DFT results

r²SCAN gives FrGa(SeO4)2 (C2/m) an energy spacing of the two uppermost valence bands of 0.13 eV.
r²SCAN+rVV10 predicts that IrSF (R3m) has an energy spacing of the two uppermost valence bands of 1.96 eV.
r²SCAN gives LiNbAs<sub>2</sub>O<sub>6</sub> (C2) an energy spacing of the two uppermost valence bands of 0.33 eV.
r²SCAN+rVV10 predicts that beryllium perrhenate (P-3m1) has an energy spacing of the two uppermost valence bands of 0.04 eV.
r²SCAN predicts that DyPS4 (I41/acd) has an energy spacing of the two uppermost valence bands of 0.00 eV.
r²SCAN+rVV10 predicts that Cs<sub>3</sub>RbAu<sub>2</sub>Sb<sub>2</sub> (Pm) has an energy spacing of the two uppermost valence bands of 0.69 eV.
r²SCAN predicts that Cs<sub>3</sub>Au<sub>2</sub>O<sub>4</sub> (C2) has an energy spacing of the two uppermost valence bands of 0.02 eV.
r²SCAN gives Ca2SF2 (P-3m1) an energy spacing of the two uppermost valence bands of 0.00 eV.
r²SCAN gives Ca<sub>3</sub>Al<sub>2</sub>N<sub>4</sub> (P2<sub>1</sub>/c) an energy spacing of the two uppermost valence bands of 0.00 eV.
r²SCAN+rVV10 predicts that Si<sub>2</sub>Te<sub>3</sub>S (Cm) has an energy spacing of the two uppermost valence bands of 0.53 eV.
r²SCAN gives Sr<sub>2</sub>MgSnS<sub>5</sub> (Cmc2<sub>1</sub>) an energy spacing of the two uppermost valence bands of 0.00 eV.
r²SCAN gives Sr<sub>2</sub>WO<sub>5</sub> (Pnma) an energy spacing of the two uppermost valence bands of 0.00 eV.
r²SCAN+rVV10 predicts that NaAgSnBr6 (P312) has an energy spacing of the two uppermost valence bands of 0.00 eV.
r²SCAN+rVV10 predicts that KRaTaS<sub>4</sub> (P2<sub>1</sub>/m) has an energy spacing of the two uppermost valence bands of 0.00 eV.
r²SCAN gives K4CdV5O15Cl (P4) an energy spacing of the two uppermost valence bands of 0.00 eV.
r²SCAN gives CaMgSe<sub>2</sub> (P4/mmm) an energy spacing of the two uppermost valence bands of 0.00 eV.